Crystal; Space group; Theory; Volume [A^3/atom]
intermetallic Y3Ru3Ga8; Immm; r²SCAN; 18.0
Ba3ZnRu2O9; P63/mmc; r²SCAN; 13.7